DFT results

When L12 TaRh₃ (Pm3̄m) is calculated with PBEsol, the mean density of states in a window of roughly ±0.2 eV centred on EF is 0.522 states/eV per atom, the mean Fermi speed is 5.357 10⁵ m/s, the G_Hill is 169.6 GPa, the aggregate Young's modulus Y (VRH) is 426.6 GPa, the c11 is 457.8 GPa and the c12 is 211.1 GPa.